Simulation summary

Formula  System  Method  Remark  BE(In 3d5/2) relative to E_vac of the surface prior to adsorption (single-line experimental calibration) [eV]
bare InP(110)  surface In atom (bonded to 3 P, and to N of the adsorbate; 0.3 Å below the adsorbate-free surface's top heavy atom) beside intact adsorbed SiMe3(NMe2), coverage 0.68 per nm²  PBEsol ΔSCF on r²SCAN+rVV10 geometries  its lab check passed, but had no case like this; its calibration, in a metal, may not carry over  449.16
clean (111) facet of bixbyite-structured In₂O₃  surface In atom (bonded to 5 O, and to Cl of the adsorbate; 0.8 Å below the adsorbate-free surface's top heavy atom; one of 2 alike) beside reacted SiH2Cl2 (split into ClH2Si (on O) and Cl (on In)), surface concentration Γ = 0.56 nm⁻²  r²SCAN ΔSCF on r²SCAN+rVV10 geometries  its lab check passed, but had no case like this; its calibration, in a metal, may not carry over; other products may be lower  449.33